Calculated properties

When the reaction BCl3(g) + H* → BCl2* + HCl(g) (exchange with a surface group; the two bonds swap partners) at a surface Si atom at a step's edge on H-covered Si(001)-2×1 with unrebonded SB steps (4.73 nm² cell) is calculated with transition-state theory on ωB97M-V//r2SCAN+rVV10 with a CCSD(T) cluster correction (remark: not checked against measurements), the log10(rate/s⁻¹) per free site from the gas at 1 Torr, 400 °C is -12.2, the log10(rate/s⁻¹) per free site from the gas at 1 Torr, 600 °C is -8.9, the log10(rate/s⁻¹) per free site from the gas at 1 Torr, 800 °C is -6.8, the log10(rate/s⁻¹) per free site from the gas at 1 Torr, 1000 °C is -5.3, the log10 k (s⁻¹) for barrier crossing from the adsorbed state, 400 °C is -4.1 and the log10 k (s⁻¹) for barrier crossing from the adsorbed state, 600 °C is -0.4. We ran transition-state theory on rev-vdW-DF2//r2SCAN+rVV10 on the etch step (*O)2SiF2 + H2O(g) → (*O)SiF2(OH) + *OH (H2O breaking the Si-O back bond) on silanol-terminated alpha-quartz SiO2 (0001) surface, 9.7 OH nm⁻², all geminal (1.44 nm² cell) (remark: r2SCAN+rVV10 missed its lab check on barriers) and found that its log10(rate/s⁻¹) per free site, from the gas at 1 Torr and 250 °C is -4.9, its log10(rate/s⁻¹) per free site, from the gas at 1 Torr and 600 °C is -2.2, its log10 k (k in s⁻¹) at 25 °C, starting from the adsorbed state is -9.9, its log10 k (k in s⁻¹) at 250 °C, starting from the adsorbed state is -0.8 and its log10 k (k in s⁻¹) at 600 °C, starting from the adsorbed state is 4.1. When the reaction SiHCl3(g) → SiHCl2* + Cl* (dissociative adsorption) at the two atoms of one dimer (bare Ge and bare Ge) on H-terminated Si0.5Ge0.5(001)-(2×1) apart from the reaction site, pseudomorphically strained to Si (−2.0%) (2.36 nm² cell) is calculated with transition-state theory on rev-vdW-DF2//r2SCAN+rVV10 (remark: r2SCAN+rVV10 missed its lab check on barriers; one random arrangement of the alloy), the log10(rate/s⁻¹) per free site from the gas at 1 Torr, 400 °C is -0.5, the log10(rate/s⁻¹) per free site from the gas at 1 Torr, 600 °C is -0.1, the log10(rate/s⁻¹) per free site from the gas at 1 Torr, 800 °C is 0.2, the log10(rate/s⁻¹) per free site from the gas at 1 Torr, 1000 °C is 0.4, the log10 k (s⁻¹) for barrier crossing from the adsorbed state, 400 °C is 7.7 and the log10 k (s⁻¹) for barrier crossing from the adsorbed state, 600 °C is 8.6. We ran transition-state theory on RPBE//r2SCAN+rVV10 on the reaction CH3(g) + H* → CH4(g) (abstraction by a radical) at a surface N adatom on H-covered GaN(0001)-2×2 with N adatoms (1.05 nm² cell) (remark: r2SCAN+rVV10 missed its lab check on barriers; a higher saddle may lie on the way; the barrier may be largely the molecule's release from another site) and found that its log10(rate/s⁻¹) per free site from the gas at 1 Torr, 700 °C is 1.9, its log10(rate/s⁻¹) per free site from the gas at 1 Torr, 900 °C is 2.3 and its log10(rate/s⁻¹) per free site from the gas at 1 Torr, 1100 °C is 2.7. We ran transition-state theory on rev-vdW-DF2//r2SCAN+rVV10 on the etch step (*Ge)2(*GeF)GeF + HF(g) → (*Ge)(*GeF)GeF2 + *GeH (HF breaking the Ge-Ge back bond) on Ge(100)-(2×1):F with one F per dimer atom (1.28 nm² cell) (remark: r2SCAN+rVV10 missed its lab check on barriers) and found that its log10(r/s⁻¹) for barrier crossing per vacant site from the gas at 1 Torr and 25 °C is -14.5, its log10(r/s⁻¹) for barrier crossing per vacant site from the gas at 1 Torr and 250 °C is -7.0, its log10(r/s⁻¹) for barrier crossing per vacant site from the gas at 1 Torr and 600 °C is -2.9, its log₁₀ of the surface reaction rate constant k (s⁻¹) from the adsorbed state at 25 °C is -12.5, its log₁₀ of the surface reaction rate constant k (s⁻¹) from the adsorbed state at 250 °C is -1.8 and its log₁₀ of the surface reaction rate constant k (s⁻¹) from the adsorbed state at 600 °C is 3.9. When the etch step (*N)2(*NH)Si(NH2) + H2O(g) → (*N)2(*NH)Si(OH) + NH3(g) (H2O replacing NH2) on amorphous Si3N4 with 4.3 NH2 and 4.3 NH per nm² (at the Si that starts bonded to N at 1.71, N at 1.71, N at 1.81 and N at 1.85 Å, whose 1.71 Å bond breaks, 1.16 nm² cell) is calculated with transition-state theory on rev-vdW-DF2//r2SCAN+rVV10 (remark: r2SCAN+rVV10 missed its lab check on barriers; its edge-sharing tetrahedra may be unusually reactive; one patch of a glass that a learned potential made; one site of one small amorphous model; other bonds change too; the surface is metastable, as it has a lower form), the log10(r/s⁻¹) for barrier crossing per vacant site from the gas at 1 Torr and 25 °C is -12.8, the log10(r/s⁻¹) for barrier crossing per vacant site from the gas at 1 Torr and 250 °C is -6.6, the log10(r/s⁻¹) for barrier crossing per vacant site from the gas at 1 Torr and 600 °C is -3.2, the log₁₀ of the surface reaction rate constant k (s⁻¹) from the adsorbed state at 25 °C is -8.9, the log₁₀ of the surface reaction rate constant k (s⁻¹) from the adsorbed state at 250 °C is 0.0 and the log₁₀ of the surface reaction rate constant k (s⁻¹) from the adsorbed state at 600 °C is 4.6. We ran transition-state theory on rev-vdW-DF2//r2SCAN+rVV10 on the reaction SiHCl3(g) → SiHCl2* + Cl* (dissociative adsorption) at the two atoms of one dimer (bare Si and bare Si) on otherwise H-covered Si0.25Ge0.75(001)-2×1, strained to the lattice of Si (−3.0%) (2.36 nm² cell) (remark: r2SCAN+rVV10 missed its lab check on barriers; a barrierless path may exist; one random arrangement of the alloy) and found that its log10(rate/s⁻¹) per free site from the gas at 1 Torr, 300 °C is 1.5, its log10(rate/s⁻¹) per free site from the gas at 1 Torr, 400 °C is 1.4, its log10(rate/s⁻¹) per free site from the gas at 1 Torr, 500 °C is 1.4, its log10 k (s⁻¹) for barrier crossing from the adsorbed state, 300 °C is 9.5, its log10 k (s⁻¹) for barrier crossing from the adsorbed state, 400 °C is 9.9 and its log10 k (s⁻¹) for barrier crossing from the adsorbed state, 500 °C is 10.1.